Simulation summary

We ran rev-vdW-DF2 on the reaction Ni(CH3C(O)CHC(CH2)O)* → Ni* + CH3C(O)CHC(CH2)O* on Ni/Si-terminated NiSi(010) (axes b < a < c) and found that its Ni-O distance in the transition state (breaking bond) is 2.28 Å, its magnitude of the transition state's imaginary frequency (rigid slab) is 47 cm-1, its net Bader charge on the adsorbate in the transition state is -1.62 e and its zero-point correction to the forward barrier is -0.01 eV.